DFT results

| Crystal | System | Functional | Remark | ¹⁷⁷Hf isotropic hyperfine parameter a_iso [MHz] | Dipolar ¹⁷⁷Hf hyperfine coupling constant T (A∥ = a_iso + 2T) [MHz] |
|---|---|---|---|---|---|
| monoclinic hafnium oxide | pair made of a carbon-on-oxygen substitution and a lutetium-on-hafnium substitution (CO–LuHf), charge +2, spin 1/2, on the O site with 3 Hf at a mean 2.08 Å, about C1 symmetry, nucleus: Hf with 7 O at 2.08 to 2.20 Å, 2.91 Å from the atom with the most spin | r²SCAN on HSE06 geometries | the isotropic part lacks core polarization | 19.8 | 2.00 |